First-principles data

ωB97M-V//r2SCAN+rVV10 run on clean (-111)-oriented slab of monoclinic HfO2, reaction Hf* + Hdmae(g) → Hf(dmae)* + H* (on O) (dmae = 2-dimethylaminoethoxide) at a top Hf atom (originally bonded to 6 O), 1.31 nm² surface cell (remark: not checked against measurements) finished: ΔE of ligand uptake = -2.97 eV
HSE06-D3(BJ)//r2SCAN+rVV10 run on clean rutile TiO2(110) surface, reaction Ti* + Hacnac(g) → Ti(acnac)* + H* (on O) (acnac = 4-iminopent-2-en-2-olate) at a top Ti atom (originally bonded to 5 O), 1.15 nm² surface cell (remark: not checked against measurements; a state may be metastable; sensitive to the slab's thickness) finished: ΔE of ligand uptake = -1.96 eV
HSE06-D3(BJ)//r2SCAN+rVV10 run on NiF2 surface with (110) orientation, reaction Ni* + F* + Al(CH3)3(g) → Ni(CH3)* + AlF(CH3)2(g) at a top Ni atom (originally bonded to 5 F), 1.20 nm² surface cell (remark: not checked against measurements) finished: ΔE of ligand uptake = 0.27 eV
RPBE//r2SCAN+rVV10 run on F-terminated bixbyite In2O3(111) (3.4 F nm⁻²), reaction In(NMe2)2* + F* + HNMe2(g) → In(NMe2)3* + HF(g) at a top In atom (originally bonded to 3 O and 3 F), 1.78 nm² surface cell (remark: not checked against measurements; a state may be metastable) finished: ΔE of ligand uptake = 2.12 eV
HSE06-D3(BJ)//r2SCAN+rVV10 run on surface-fluorinated wurtzite ZnO(10-10), θ(F) = 11.9 nm⁻², reaction Zn* + F* + HCl(g) → ZnCl* + HF(g) at a top Zn atom (originally bonded to 4 F and 1 O), 1.34 nm² surface cell (remark: not checked against measurements; the surface is metastable, as it has a lower form) finished: ΔE of ligand uptake = -0.70 eV
rev-vdW-DF2//r2SCAN+rVV10 run on fluorinated monoclinic HfO2(-111), with 18.3 F per nm², reaction HfCl2* + F* + SiCl4(g) → HfCl3* + SiFCl3(g) at a top Hf atom (originally bonded to already come out onto the surface, 6.3 Å from its site, and has 6 F), in a rebuilt form of the surface, 1.31 nm² cell (remark: not checked against measurements; the surface has many rebuilt forms, and lower ones may exist; the surface is metastable, as it has a lower form) finished: ΔE of ligand uptake = -0.21 eV
r2SCAN+rVV10 run on beta-ZrF4 (100), reaction Zr(NH3)* + NH3(g) → Zr(NH3)2* at a top Zr atom (originally bonded to 6 F), 1.54 nm² surface cell (remark: not checked against measurements) finished: ΔE of ligand uptake = -1.19 eV
HSE06-D3(BJ)//r2SCAN+rVV10 run on α-AlF3(01-12) with a single AlF3 ad-unit, reaction AlH2* + F* + H2(g) → AlH3* + HF(g) at the added Al atom (originally bonded to 5 F), 1.92 nm² surface cell (remark: not checked against measurements; a state may be metastable) finished: ΔE of ligand uptake = 2.11 eV
rev-vdW-DF2//r2SCAN+rVV10 run on fluorinated β-Ga2O3(010) with 11.6 F/nm², reaction GaCl* + F* + HCl(g) → GaCl2* + HF(g) at a top Ga atom (originally bonded to 3 F and 2 O), 1.37 nm² surface cell (remark: not checked against measurements; a state may be metastable; the surface is metastable, as it has a lower form) finished: ΔE of ligand uptake = -0.05 eV
ωB97M-V//r2SCAN+rVV10 run on 5-coordinated surface site of GaF3 (01-12), reaction Ga(OCH3)* + F* + Si(CH3)3(OCH3)(g) → Ga(OCH3)2* + SiF(CH3)3(g) at a top Ga atom (originally bonded to 5 F), 2.01 nm² surface cell (remark: not checked against measurements; a state may be metastable) finished: ΔE of ligand uptake = -0.33 eV
HSE06-D3(BJ)//r2SCAN+rVV10 run on amorphous Al2O3 surface with an F coverage of 7.2 nm⁻², reaction AlBr* + F* + HBr(g) → AlBr2* + HF(g) at a top Al atom (originally bonded to 2 O and 2 F), 1.11 nm² surface cell (remark: not checked against measurements; a state may be metastable; one patch of a glass that a learned potential made; the surface is metastable, as it has a lower form) finished: ΔE of ligand uptake = 0.17 eV
rev-vdW-DF2//r2SCAN+rVV10 run on amorphous SiO2 surface with an F coverage of 4.1 nm⁻², reaction Si* + F* + SiCl4(g) → SiCl* + SiFCl3(g) at a top Si atom (originally bonded to 3 O and 1 F), 1.45 nm² surface cell (remark: not checked against measurements; one patch of a glass that a learned potential made) finished: ΔE of ligand uptake = 0.04 eV
ωB97M-V//r2SCAN+rVV10 run on MgF2 surface with (110) orientation, reaction Mg* + F* + SiCl4(g) → MgCl* + SiFCl3(g) at a top Mg atom (originally bonded to 5 F), 1.58 nm² surface cell (remark: not checked against measurements; a state may be metastable) finished: ΔE of ligand uptake = 0.30 eV
rev-vdW-DF2//r2SCAN+rVV10 run on adatom-bearing Co(0001), reaction CoCl2(PMe3)* + PMe3(g) → CoCl2(PMe3)2* at the added Co atom (originally bonded to 3 Co), 1.31 nm² surface cell (remark: not checked against measurements; a ligand lies nearer to the terrace than to the adatom; a state may be metastable) finished: ΔE of ligand uptake = -1.14 eV
ωB97M-V//r2SCAN+rVV10 run on ScF3(100) surface at a six-coordinate site, reaction Sc* + F* + Sn(acac)2(g) → Sc(acac)* + SnF(acac)(g) at a top Sc atom (originally bonded to 6 F), 1.62 nm² surface cell (remark: not checked against measurements) finished: ΔE of ligand uptake = -1.14 eV
rev-vdW-DF2//r2SCAN+rVV10 run on NiCl2 surface with (10-14) orientation, reaction Ni(CNCH3)* + CNCH3(g) → Ni(CNCH3)2* at a top Ni atom (originally bonded to 5 Cl), 1.44 nm² surface cell (remark: not checked against measurements) finished: ΔE of ligand uptake = -0.72 eV
rev-vdW-DF2//r2SCAN+rVV10 run on amorphous form of AlOF, reaction Al* + F* + SiBr4(g) → AlBr* + SiFBr3(g) at a top Al atom (originally bonded to 4 F and 2 O), for a reconstructed variant of the surface, lateral cell area 1.39 nm² (remark: not checked against measurements; one site of one small amorphous model) finished: ΔE of ligand uptake = -0.22 eV
r2SCAN+rVV10 run on InF3 surface with (01-12) orientation, reaction InI* + F* + SiI4(g) → InI2* + SiFI3(g) at a top In atom (originally bonded to 6 F), 1.17 nm² surface cell (remark: not checked against measurements; a state may be metastable) finished: ΔE of ligand uptake = -0.56 eV
HSE06-D3(BJ)//r2SCAN+rVV10 run on clean Cr2O3(01-12), reaction Cr(acac)2* + Hacac(g) → Cr(acac)3* + H* (on O) at a top Cr atom (originally bonded to 5 O), 1.32 nm² surface cell (remark: not checked against measurements; a state may be metastable; crowded by its periodic images) finished: ΔE of ligand uptake = -1.19 eV
RPBE//r2SCAN+rVV10 run on adatom-bearing Cu(111), reaction CuCl2* + pyridine(g) → CuCl2(py)* (py = pyridine) at the added Cu atom (originally bonded to 3 Cu), 1.37 nm² surface cell (remark: not checked against measurements; a state may be metastable) finished: ΔE of ligand uptake = 0.08 eV
RPBE//r2SCAN+rVV10 run on adatom-bearing Mo(110), reaction Mo(CO)* + CO(g) → Mo(CO)2* at the added Mo atom (originally bonded to 4 Mo), 1.75 nm² surface cell (remark: not checked against measurements; a state may be metastable) finished: ΔE of ligand uptake = -1.80 eV
RPBE//r2SCAN+rVV10 run on F-terminated bixbyite Y2O3(111) (3.1 F nm⁻²), reaction Y(CH3)2* + F* + Al(CH3)3(g) → Y(CH3)3* + AlF(CH3)2(g) at a top Y atom (originally bonded to 3 O and 3 F), 1.94 nm² surface cell (remark: not checked against measurements; a state may be metastable) finished: ΔE of ligand uptake = 1.14 eV
HSE06-D3(BJ)//r2SCAN+rVV10 run on amorphous ZrF4, reaction ZrCl3* + F* + SiCl4(g) → ZrCl4* + SiFCl3(g) at a top Zr atom (originally bonded to 6 F), 1.39 nm² cell (remark: not checked against measurements; a state may be metastable; one site of one small amorphous model) finished: ΔE of ligand uptake = 0.14 eV
RPBE//r2SCAN+rVV10 run on MnCl2(10-14), reaction Mn(CH3)* + Cl* + CH4(g) → Mn(CH3)2* + HCl(g) at a top Mn atom (originally bonded to 5 Cl), 1.58 nm² cell (remark: not checked against measurements; a state may be metastable) finished: ΔE of ligand uptake = 2.54 eV
HSE06-D3(BJ)//r2SCAN+rVV10 run on ZnF2 surface with (110) orientation, reaction Zn* + PMe3(g) → Zn(PMe3)* at a top Zn atom (originally bonded to 5 F), 1.65 nm² surface cell (remark: not checked against measurements) finished: ΔE of ligand uptake = -1.90 eV
r2SCAN+rVV10 run on HfF4 surface with (100) orientation, reaction Hf* + F* + iPrOH(g) → Hf(OiPr)* + HF(g) at a top Hf atom (originally bonded to 6 F), 1.52 nm² surface cell (remark: not checked against measurements) finished: ΔE of ligand uptake = -0.17 eV
RPBE//r2SCAN+rVV10 run on YF3 surface with (010) orientation, reaction Y* + F* + H(Me2amd)(g) → Y(Me2amd)* + HF(g) (Me2amd = N,N'-dimethylacetamidinate) at a top Y atom (originally bonded to 8 F), 1.66 nm² surface cell (remark: not checked against measurements) finished: ΔE of ligand uptake = 1.54 eV